formula  space group  case  method  remark  effective formation energy at low temperature (stoichiometric crystal) [eV]
NbAl3  I4/mmm  interstitial aluminum, tetragonal D0_22-ordered, space group I4/mmm (No. 139)  RPBE + dilute-defect thermodynamics  not checked against measurements; a host atom left its site as it relaxed; may not be converged with the cell's size  3.51
Al3Pt2  P-3m1  platinum antisite on the aluminum site, Al(2d) site  PBEsol + dilute-defect thermodynamics  not checked against measurements  2.58
HfSi  Pnma  silicon antisite on the hafnium site  PBEsol + dilute-defect thermodynamics  not checked against measurements  2.98
Mo3Al  Pm-3n  Al vacancy  PBEsol + dilute-defect thermodynamics  not checked against measurements  3.18
NiAl  Pm-3m  Al vacancy  r2SCAN + dilute-defect thermodynamics  not checked against measurements  1.81